Calculated properties

PET-MAD-S 1.6 (machine-learned potential) run on SrCu2Al [R-3m] finished: elastic constant C44 = 13.81 GPa, Poisson's ratio (Hill average) = 0.281, longitudinal speed of sound in a polycrystal = 4.344 km/s, transverse speed of sound in a polycrystal = 2.398 km/s, elastic Debye temperature = 286.9 K
PET-OMAD-S (machine-learned potential) run on Mg3STe3Zn [R3m] finished: elastic constant C44 = 13.59 GPa, Poisson's ratio (Hill average) = 0.343, longitudinal speed of sound in a polycrystal = 3.949 km/s, transverse speed of sound in a polycrystal = 1.931 km/s, elastic Debye temperature = 210.1 K
PET-OMAD-S (machine-learned potential) run on Ir3Ga2Al [P4/mmm] finished: elastic constant C44 = 100.9 GPa, Poisson's ratio (Hill average) = 0.335, longitudinal speed of sound in a polycrystal = 4.706 km/s, transverse speed of sound in a polycrystal = 2.347 km/s, elastic Debye temperature = 328.2 K
GGA-PBEsol run on CuGaIrPd [F-43m] finished: elastic constant C44 = 113.7 GPa, Drude plasma energy (mean over directions) = 5.282 eV, resistivity times mean free path, ρλ (mean over directions) = 13.24 10⁻¹⁶ Ω m², Poisson's ratio (Hill average) = 0.353, longitudinal speed of sound in a polycrystal = 4.840 km/s, transverse speed of sound in a polycrystal = 2.307 km/s